ωB97M(2)//PBE0-D3(BJ) run on gas-phase reaction Sn(MeCp)2 → Sn(MeCp) + MeCp (remark: not checked against measurements) finished: BDE_298 = 274.7 kJ/mol
ωB97M-V//ωB97X-D3(BJ) run on gaseous NbO⁻, anion of: niobium monoxide finished: spin multiplicity of the ground state = 3
DFT (PBEsol) run on a 3-atom Ru cluster on monolayer WSe2, lowest form found, unreacted with the surface (remark: the same calculation in r2SCAN+rVV10 missed its lab check; rests on an intact structure that is metastable against reacting with the surface) finished: E_detach (one atom to an isolated adatom) = 2.47 eV
RPBE//rev-vdW-DF2 run on SiH2Cl2(ads) → SiHCl2(ads) + H(ads) on the Rh(211) surface (remark: it probably has a faster way to split; the saddle is mainly another motion than the bond's breaking; further bonds break past the saddle; the reactant is unbound in this method, so this means little) finished: activation barrier relative to the adsorbed reactant = 0.26 eV
RPBE//r2SCAN+rVV10 run on bare W(110), reaction Zr(NMe2)4 → C8H23N4Zr* + H* (by C-H scission; Zr(NMe2)4 = tetrakis(dimethylamido)zirconium), 1.13 nm² cell (remark: not checked against measurements) finished: energy change from isolated reactants to adsorbed products, surface annealed = -0.99 eV
LAK run on ψ-Au3In2, r²SCAN geometry (remark: the lattice has imaginary phonons at 295 K in one or more functionals) finished: ρλ along the a axis at constant λ = 12.3 ×10⁻¹⁶ Ω m², ρ₀λ product along c (constant mean free path approximation) = 17.4 ×10⁻¹⁶ Ω m², resistivity scaling figure of merit ρλ (constant-λ approximation, from orientation-averaged σ) = 13.7 ×10⁻¹⁶ Ω m²
LAK on r2SCAN geometries run on melt-quenched amorphous InGaZnO4 (quench rate 270 K/ps), O atom (bonded to 1 In, 1 Ga and 2 Zn; to 1 In, 1 Ga and 1 Zn without the defect; 3.56 Å from the defect) at interstitial H (charge +1; as a hydroxyl; nearest metals Ga at 2.3 Å, Zn at 2.5 Å, Zn at 2.6 Å, Ga at 2.6 Å and Zn at 2.8 Å) (remark: such values missed their lab check; a learned potential made the glass; includes a lasting rearrangement of the glass) finished: electric quadrupole coupling constant C_Q of the O-17 nucleus = 1.12 MHz
r2SCAN meta-GGA run on monoclinic ZrO2, La_Zr defect, net charge -1 e finished: ⟨q_Bader⟩ over 4 Zr atoms at 3.5 Å from the defect centre = 2.65 e, ⟨q_Bader⟩ over 2 Zr atoms at 3.6 Å from the defect centre = 2.66 e, Bader partial charge q on one oxygen atom lying 3.6 Å from the defect center = -1.32 e, Bader partial charge q on one zirconium atom lying 4.0 Å from the defect center = 2.64 e, Bader partial charge q on one oxygen atom lying 4.6 Å from the defect center = -1.35 e
harmonic transition-state theory on rev-vdW-DF2 run on step in which adsorbed CHCHCHCHCO and adsorbed O react to give adsorbed CCHCHCHCO and adsorbed OH on Co(0001) (remark: this method missed its lab check on barriers) finished: log10 of the site-normalized forward rate constant in s⁻¹ at unit coverages, 200 °C = 1.8, log10 of the site-normalized forward rate constant in s⁻¹ at unit coverages, 300 °C = 3.8, log10 of the site-normalized forward rate constant in s⁻¹ at unit coverages, 400 °C = 5.3, log10 of the reverse rate coefficient in s⁻¹ per surface site at 300 °C, for unit coverages of the reacting species = 5.3
ωB97M-V//r2SCAN+rVV10 run on a-Si3N4 surface bearing 4.3 NH2 groups and 4.3 NH groups per nm², reaction N-H* + PH2(tBu) → N-PH(tBu)* + H2 (PH2(tBu) = (tert-butyl)phosphine), A = 1.16 nm² per cell (remark: not checked against measurements; its edge-sharing tetrahedra may be unusually reactive; one patch of a glass that a learned potential made; the slab has a lower form) finished: ΔE_rxn (separated reactants → adsorbed products) = -0.19 eV, overall energy change of reaction from isolated reactants to isolated products = -0.09 eV, ΔE_des (gaseous product) = 0.10 eV
PBEsol ΔSCF on r2SCAN+rVV10 geometries run on monoclinic HfO2(-111) hydroxylated to 2.3 bridged and 2.3 terminal OH groups/nm², Hf atom (in C3H9HfNO; bonded to N and O, and to 3 O of the surface) of the adsorbed product of the step (O)2Hf(NEtMe)2* + H2O → (O)2Hf(NEtMe)(OH)* + HNEtMe (earlier: Hf(NEtMe)4 binds at O-H and loses NEtMe as HNEtMe, then the grafted group loses NEtMe as HNEtMe to another O-H), adsorbate coverage of 0.76 per nm² (remark: its lab check passed, but had no case like this; the product may have lower forms; less sure for a transition metal in a compound) finished: Hf 4f7/2 CLS relative to the substrate component = -0.48 eV
B3LYP-D4/C-PCM run on second intermediate in the aqueous cleavage of the Si-H bond of Si(NH2)3-H (a cluster model of hydrogen-rich nitride or polysilazane) by water, 3 further explicit waters, in pure water, associative path; at this point: adduct finished: Si-H bond distance (bond to the leaving group) = 1.525 Å